Simulation summary

tetragonal AgBr2Cl4Fr2Sb (I4/mmm)
functional: DFT (r2SCAN)
formation enthalpy: -1.44 eV per atom